Calculated properties

RuPt8 (I4/mmm, #139), (110) facet, 5.9 Å film | HSE06 (remark: doubtful: it includes the strain energy of another functional's geometry) | surface energy σ 1.9 J/m²
TaNb2O6 (P4_2/mnm, #136), (001) facet, 4.4 Å film | PBEsol | surface energy σ 1.6 J/m²
Ti3SiC (Pnma, #62), (001) facet, 11.8 Å film | HSE06 (remark: doubtful: it includes the strain energy of another functional's geometry) | surface energy σ 2.6 J/m²
CaAuSb (P6_3mc, #186), (11-20) facet, 4.6 Å film | rVV10 (remark: doubtful: it includes the strain energy of another functional's geometry) | surface energy σ 0.8 J/m²
chalcopyrite BeGeAs2, (110) facet, 15.3 Å film | MACE-MPA-0 (machine-learned potential) | surface energy σ 0.7 J/m²
Co2Pd2Ni3 (Imm2, #44), (110) facet, 10.4 Å film | r²SCAN+rVV10 (remark: doubtful: it includes the strain energy of another functional's geometry) | surface energy σ 2.1 J/m²
SrSnS2 (Pmn21), (010) surface, 11.8 Å film | HSE06 (remark: doubtful: it includes the strain energy of another functional's geometry) | surface energy σ 0.3 J/m²
Rb2SnZn2Te4 (C2/m), (010) surface, 4.4 Å film | PET-MAD-S 1.6 (machine-learned potential) | surface energy σ 0.2 J/m²
Rh2NiZn3 (P-3m1, #164), (10-10) facet, 7.2 Å film | r²SCAN | surface energy σ 2.1 J/m²
TbGa2 (P6/mmm, #191), (11-20) facet, 4.2 Å film | optPBE-vdW (remark: doubtful: it includes the strain energy of another functional's geometry) | surface energy σ 1.1 J/m²
Mg5Pd6Sn (P2/m, #10), (001) facet, 6.6 Å film | r²SCAN | surface energy σ 1.2 J/m²
MgScZrIr (F-43m, #216), (110) facet, 9.4 Å film | SCAN+rVV10 (remark: doubtful: it includes the strain energy of another functional's geometry) | surface energy σ 1.4 J/m²